{"compound": "MgAl₂Te₂Se₂", "space_group": "No. 1", "system": "temp. 600 K", "method": "r2SCAN+rVV10", "lattice thermal conductivity (a) [W/(m K)]": 2.5, "lattice thermal conductivity (b) [W/(m K)]": 2.7, "lattice thermal conductivity (c) [W/(m K)]": 3.5}
{"compound": "InCrF₆", "space_group": "No. 148", "system": "temp. 600 K", "method": "r2SCAN+U", "lattice thermal conductivity (a) [W/(m K)]": 2.8, "lattice thermal conductivity (b) [W/(m K)]": 2.8, "lattice thermal conductivity (c) [W/(m K)]": 3.9}
{"compound": "ζ-Fe2N-type W₂C", "system": "temp. 600 K", "method": "DFT-r2SCAN", "remark": "metallic, and in good metals electrons carry most of the heat; by r2SCAN, their part is 22 W/(m K) at 300 K; the lattice part leaves out scattering by electrons, so may be too high", "lattice thermal conductivity (a) [W/(m K)]": 7.4, "lattice thermal conductivity (b) [W/(m K)]": 8.3, "lattice thermal conductivity (c) [W/(m K)]": 9.0}
{"compound": "SrCaLaSbO₆", "space_group": "No. 7", "system": "temp. 600 K", "method": "DFT-r2SCAN", "lattice thermal conductivity [W/(m K)]": 1.8, "isotopically pure lattice thermal conductivity [W/(m K)]": 1.8, "lattice thermal conductivity in 100 nm grains [W/(m K)]": 1.5, "lattice thermal diffusivity [mm²/s]": 0.65, "isochoric heat capacity [MJ/(m³ K)]": 2.76, "heat capacity weighted anharmonic linewidth percent of frequency": 5.9}
{"compound": "CuAlTeSe", "space_group": "No. 9", "system": "temp. 600 K", "method": "DFT-r2SCAN", "lattice thermal conductivity [W/(m K)]": 3.0, "isotopically pure lattice thermal conductivity [W/(m K)]": 3.0, "lattice thermal conductivity in 100 nm grains [W/(m K)]": 1.7, "lattice thermal diffusivity [mm²/s]": 1.8, "isochoric heat capacity [MJ/(m³ K)]": 1.67, "heat capacity weighted anharmonic linewidth percent of frequency": 4.2}
{"compound": "ScGaO₃", "space_group": "No. 185", "system": "temp. 300 K", "method": "DFT-r2SCAN", "lattice thermal conductivity [W/(m K)]": 13, "isotopically pure lattice thermal conductivity [W/(m K)]": 13, "lattice thermal conductivity in 100 nm grains [W/(m K)]": 7.5, "lattice thermal diffusivity [mm²/s]": 4.5, "isochoric heat capacity [MJ/(m³ K)]": 2.86, "heat capacity weighted anharmonic linewidth percent of frequency": 1.7}
{"compound": "Al2TeS2", "space_group": "I41md", "system": "at 600 K", "method": "r2SCAN+rVV10", "lattice thermal conductivity (a) [W/(m K)]": 2.5, "lattice thermal conductivity (b) [W/(m K)]": 2.5, "lattice thermal conductivity (c) [W/(m K)]": 2.6}
{"compound": "Mg14ZnCoO16", "space_group": "P4/mmm", "system": "at 600 K", "method": "r2SCAN+U", "lattice thermal conductivity (a) [W/(m K)]": 13, "lattice thermal conductivity (b) [W/(m K)]": 13, "lattice thermal conductivity (c) [W/(m K)]": 13}
{"compound": "BaLaAgS3", "space_group": "Pnma", "system": "at 600 K", "method": "r2SCAN+rVV10", "lattice thermal conductivity [W/(m K)]": 0.86, "isotopically pure lattice thermal conductivity [W/(m K)]": 0.86, "lattice thermal conductivity in 100 nm grains [W/(m K)]": 0.76, "lattice thermal diffusivity [mm²/s]": 0.55, "isochoric heat capacity [MJ/(m³ K)]": 1.57, "heat capacity weighted anharmonic linewidth percent of frequency": 5.1}
{"compound": "InAlF₆", "space_group": "No. 148", "system": "temp. 300 K", "method": "DFT-r2SCAN", "lattice thermal conductivity [W/(m K)]": 6.2, "isotopically pure lattice thermal conductivity [W/(m K)]": 6.2, "lattice thermal conductivity in 100 nm grains [W/(m K)]": 4.2, "lattice thermal diffusivity [mm²/s]": 2.3, "isochoric heat capacity [MJ/(m³ K)]": 2.64, "heat capacity weighted anharmonic linewidth percent of frequency": 2.5}
{"compound": "hexagonal FeInO₃", "system": "temp. 600 K", "method": "r2SCAN+U", "lattice thermal conductivity (a) [W/(m K)]": 9.9, "lattice thermal conductivity (b) [W/(m K)]": 9.9, "lattice thermal conductivity (c) [W/(m K)]": 8.6}
{"compound": "Sr2LaTaN4", "space_group": "Pmn21", "system": "at 600 K", "method": "DFT-r2SCAN", "lattice thermal conductivity [W/(m K)]": 3.6, "isotopically pure lattice thermal conductivity [W/(m K)]": 3.6, "lattice thermal conductivity in 100 nm grains [W/(m K)]": 2.8, "lattice thermal diffusivity [mm²/s]": 1.8, "isochoric heat capacity [MJ/(m³ K)]": 2.00, "heat capacity weighted anharmonic linewidth percent of frequency": 3.7}
{"compound": "Y3AlO6", "space_group": "Cmc21", "system": "at 300 K", "method": "DFT-r2SCAN", "lattice thermal conductivity (a) [W/(m K)]": 5.3, "lattice thermal conductivity (b) [W/(m K)]": 4.0, "lattice thermal conductivity (c) [W/(m K)]": 6.6}
{"compound": "Sr₂BiGaSe₅", "space_group": "No. 36", "system": "temp. 600 K", "method": "r2SCAN+rVV10", "lattice thermal conductivity (a) [W/(m K)]": 1.2, "lattice thermal conductivity (b) [W/(m K)]": 0.46, "lattice thermal conductivity (c) [W/(m K)]": 0.56}
{"compound": "Gd₂CuO₄", "space_group": "No. 64", "system": "temp. 600 K", "method": "DFT-r2SCAN", "lattice thermal conductivity (a) [W/(m K)]": 2.4, "lattice thermal conductivity (b) [W/(m K)]": 3.6, "lattice thermal conductivity (c) [W/(m K)]": 4.1}
{"compound": "Sr₃Ta₂O₈", "space_group": "No. 15", "system": "temp. 600 K", "method": "DFT-r2SCAN", "lattice thermal conductivity [W/(m K)]": 2.2, "isotopically pure lattice thermal conductivity [W/(m K)]": 2.2, "lattice thermal conductivity in 100 nm grains [W/(m K)]": 1.8, "lattice thermal diffusivity [mm²/s]": 0.88, "isochoric heat capacity [MJ/(m³ K)]": 2.53, "heat capacity weighted anharmonic linewidth percent of frequency": 5.4}
{"compound": "HgZnS₂", "space_group": "No. 33", "system": "temp. 300 K", "method": "DFT-r2SCAN", "lattice thermal conductivity (a) [W/(m K)]": 1.2, "lattice thermal conductivity (b) [W/(m K)]": 1.3, "lattice thermal conductivity (c) [W/(m K)]": 1.2}
{"compound": "hexagonal GeO₂", "system": "temp. 600 K", "method": "DFT-r2SCAN", "lattice thermal conductivity (a) [W/(m K)]": 2.3, "lattice thermal conductivity (b) [W/(m K)]": 2.3, "lattice thermal conductivity (c) [W/(m K)]": 4.8}
{"compound": "Cu₂MgSiTe₄", "space_group": "No. 121", "system": "temp. 300 K", "method": "r2SCAN+rVV10", "lattice thermal conductivity [W/(m K)]": 6.1, "isotopically pure lattice thermal conductivity [W/(m K)]": 6.2, "lattice thermal conductivity in 100 nm grains [W/(m K)]": 2.9, "lattice thermal diffusivity [mm²/s]": 4.3, "isochoric heat capacity [MJ/(m³ K)]": 1.42, "heat capacity weighted anharmonic linewidth percent of frequency": 1.3}
{"compound": "CaTi2SnO6", "space_group": "Amm2", "system": "at 600 K", "method": "DFT-r2SCAN", "lattice thermal conductivity (a) [W/(m K)]": 3.8, "lattice thermal conductivity (b) [W/(m K)]": 3.2, "lattice thermal conductivity (c) [W/(m K)]": 2.1}
{"compound": "SrGeRuO₅", "space_group": "No. 15", "system": "temp. 300 K", "method": "DFT-r2SCAN", "lattice thermal conductivity [W/(m K)]": 5.5, "isotopically pure lattice thermal conductivity [W/(m K)]": 5.5, "lattice thermal conductivity in 100 nm grains [W/(m K)]": 3.8, "lattice thermal diffusivity [mm²/s]": 2.2, "isochoric heat capacity [MJ/(m³ K)]": 2.44, "heat capacity weighted anharmonic linewidth percent of frequency": 1.9}
{"compound": "Al2SiS", "space_group": "I-42d", "system": "at 600 K", "method": "DFT-r2SCAN", "lattice thermal conductivity [W/(m K)]": 11, "isotopically pure lattice thermal conductivity [W/(m K)]": 11, "lattice thermal conductivity in 100 nm grains [W/(m K)]": 6.8, "lattice thermal diffusivity [mm²/s]": 5.8, "isochoric heat capacity [MJ/(m³ K)]": 1.83, "heat capacity weighted anharmonic linewidth percent of frequency": 2.2}
{"compound": "pyrite-type CdSe₂", "space_group": "No. 205", "system": "temp. 300 K", "method": "r2SCAN+rVV10", "lattice thermal conductivity [W/(m K)]": 1.7, "isotopically pure lattice thermal conductivity [W/(m K)]": 1.7, "lattice thermal conductivity in 100 nm grains [W/(m K)]": 1.2, "lattice thermal diffusivity [mm²/s]": 1.0, "isochoric heat capacity [MJ/(m³ K)]": 1.64, "heat capacity weighted anharmonic linewidth percent of frequency": 4.5}
{"compound": "La₃MnGaS₇", "space_group": "No. 173", "system": "temp. 300 K", "method": "DFT-r2SCAN", "lattice thermal conductivity [W/(m K)]": 1.8, "isotopically pure lattice thermal conductivity [W/(m K)]": 1.8, "lattice thermal conductivity in 100 nm grains [W/(m K)]": 1.2, "lattice thermal diffusivity [mm²/s]": 1.1, "isochoric heat capacity [MJ/(m³ K)]": 1.66, "heat capacity weighted anharmonic linewidth percent of frequency": 2.7}